First-principles data

Sr2Cu(BO3)2 (P21/c) by DFT-r2SCAN -> bulk modulus 86 GPa
V5W3 (Cmmm) by DFT-r2SCAN -> bulk modulus 238 GPa
Cu2CdB2O6 (P21/c) by DFT-r2SCAN -> bulk modulus 91 GPa
MgGaAlSe4 (I-4) by r2SCAN+rVV10 -> bulk modulus 41 GPa